Computed values

| Formula | System | Functional | Remark | Energy of reaction of ½F₂ with the oxygen vacancy of charge 0 to give a filled site of charge +1 (Fermi level at the bottom of the conduction band, negative if energetically favourable) [eV] | Energy of reaction of ½F₂ with the oxygen vacancy of charge +2 to give a filled site of charge +1 (Fermi level at the bottom of the conduction band, negative if energetically favourable) [eV] |
|---|---|---|---|---|---|
| F on O's site in amorphous InGaZnO4 | at an O site originally bonded to Ga at 1.86 Å, Zn at 1.97 Å, In at 2.21 Å | hybrid DFT (HSE06) | a learned potential made the glass; not checked against measurements; one site in one model | -4.53 | -4.70 |